DFT results

Q: What does WC give for monoclinic WTiSn<sub>2</sub>Te<sub>8</sub> (space group No. 12)?
A: The calculated band gap is 0.00 eV.

Task: estimate the HSE12s result for tetragonal MoRhNiAg (space group No. 99).
Answer: calculated band gap 0.00 eV